H6IrLi3 [Pnma] | r2SCAN | field gradient Vzz (Ir): 4.03 ×10²¹ V/m² | field gradient's asymmetry (Ir): 0.29 | quadrupole coupling size (Ir): 79.6 MHz | highest NQR line (Ir): 40.3 MHz
Cl2Hg [Pnma] | r²SCAN+rVV10 | field gradient Vzz (Hg): -58.2 ×10²¹ V/m² | field gradient's asymmetry (Hg): 0.01 | quadrupole coupling size (Hg): 545 MHz | highest NQR line (Hg): 272 MHz
Fe3Ir3Rh [P63/m] | r2SCAN | field gradient Vzz (Rh): 0.85 ×10²¹ V/m² | field gradient Vzz (Ir): 1.92 ×10²¹ V/m² | field gradient's asymmetry (Ir): 0.53
Zr5Ni2Pt [I4/mcm] | r2SCAN | field gradient Vzz (Pt): -5.49 ×10²¹ V/m² | field gradient's asymmetry (Pt): 0.00
AgAuSr2 [Amm2] | r2SCAN | field gradient Vzz (Au): 12.6 ×10²¹ V/m² | field gradient's asymmetry (Au): 0.56 | quadrupole coupling size (Au): 166 MHz | highest NQR line (Au): 87.4 MHz
Ba2Cu [C2/m] | r2SCAN | field gradient Vzz (Cu): -3.37 ×10²¹ V/m² | field gradient's asymmetry (Cu): 0.21 | quadrupole coupling size (Cu): 17.9 MHz | highest NQR line (Cu): 9.04 MHz
IrLaMgO6 [P312] | r2SCAN | field gradient Vzz (Ir): 3.67 ×10²¹ V/m² | field gradient's asymmetry (Ir): 0.00 | quadrupole coupling size (Ir): 72.4 MHz | highest NQR line (Ir): 36.2 MHz
AuGaZnZr [Pmmm] | r2SCAN | field gradient Vzz (Au): 12.8 ×10²¹ V/m² | field gradient's asymmetry (Au): 0.44
La5PtAg2 [Pbam] | r2SCAN | field gradient Vzz (Pt): 41.2 ×10²¹ V/m² | field gradient's asymmetry (Pt): 0.16
IrPtW [Imm2] | r2SCAN | field gradient Vzz (Pt): -7.85 ×10²¹ V/m² | field gradient's asymmetry (Pt): 0.42
La4PtTe3 [Cmmm] | r²SCAN+rVV10 | field gradient Vzz (Pt): -42.6 ×10²¹ V/m² | field gradient's asymmetry (Pt): 0.28
Cl6NaOs [P42/m] | r²SCAN+rVV10 | field gradient Vzz (Os): -1.93 ×10²¹ V/m² | field gradient's asymmetry (Os): 0.76
AuCu4Pd7 [P-3m1] | r2SCAN | field gradient Vzz (Au): -0.81 ×10²¹ V/m² | field gradient's asymmetry (Au): 0.00 | quadrupole coupling size (Au): 10.8 MHz | highest NQR line (Au): 5.38 MHz
Au2La5Ru2 [Cmce] | r2SCAN | field gradient Vzz (Au): 4.70 ×10²¹ V/m² | field gradient's asymmetry (Au): 0.68
ordered Mg0.25Hg0.5Cd0.25S [I-42m] | r²SCAN+rVV10 | field gradient Vzz (Hg): -1.81 ×10²¹ V/m² | field gradient's asymmetry (Hg): 0.00
AuBr6Os [C2/m] | r²SCAN+rVV10 | field gradient Vzz (Au): 8.06 ×10²¹ V/m² | field gradient's asymmetry (Au): 0.95 | quadrupole coupling size (Au): 107 MHz | highest NQR line (Au): 60.8 MHz | field gradient Vzz (Os): 12.8 ×10²¹ V/m² | field gradient's asymmetry (Os): 0.26